Q: What does r2SCAN give for the (010) surface of ScRhSi2 (Pnma)?
A: The γ_surf is 1.77 J/m^2.